Simulation summary

| crystal | space group | system | theory | remark | surface energy per unit area [J m-2] |
|---|---|---|---|---|---|
| BaCo₂As₂ | I4/mmm | (101) surface, 7.4 Å film | WC | doubtful: it includes the strain energy of another functional's geometry | 1.13 |
| TiNbRu₄Al₂ | R3̄m | (112̄0) surface, 10.7 Å film | SevenNet-l3i5 (machine-learned potential) | - | 2.21 |
| ordered Mg₀.₂₅Cd₀.₂₅Zn₀.₅Te | Cm | (010) surface, 4.5 Å film | SevenNet-l3i5 (machine-learned potential) | - | 0.17 |
| TaAl | P4/mmm | (110) surface, 9.9 Å film | PBEsol | - | 2.27 |
| Li₃InGa | R3m | (112̄0) surface, 9.0 Å film | PBE | doubtful: it includes the strain energy of another functional's geometry | 0.73 |
| ordered Cd₀.₅Hg₀.₅Se₀.₅Te₀.₅ | R3m | (112̄0) surface, 4.5 Å film | rev-vdW-DF2 | doubtful: it includes the strain energy of another functional's geometry | 0.24 |
| InCl (indium(I) chloride) | Cmcm | (001) surface, 13.4 Å film | WC | doubtful: it includes the strain energy of another functional's geometry | 0.15 |
| Al₂Cu | P3̄m1 | (101̄0) surface, 12.5 Å film | PBEsol | doubtful: it includes the strain energy of another functional's geometry | 1.24 |
| SnCdTe₂ | R3̄m | (112̄0) surface, 8.7 Å film | optB88-vdW | doubtful: it includes the strain energy of another functional's geometry | 0.35 |
| RuPdGe₂ | Pmn2₁ | (010) surface, 5.8 Å film | MACE-MPA-0 (machine-learned potential) | - | 1.53 |
| Al₄C₂Si | R3̄m | (112̄0) surface, 5.3 Å film | vdW-DF-cx | doubtful: it includes the strain energy of another functional's geometry | 1.60 |
| VNbN₂ | P3m1 | (112̄0) surface, 9.3 Å film | PET-OMAD-S (machine-learned potential) | - | 1.41 |